DFT-r2SCAN gives Ca₂MgAu₃Ga₄ intermetallic in P-4m2, no. 115 a shear modulus of 21.2 GPa, a Young modulus of 58.1 GPa, a Poisson's ratio σ of 0.37, a density ρ of 7.94 g/cm3, a bulk modulus of elasticity of 73.4 GPa and a universal elastic anisotropy (AU) of 1.5.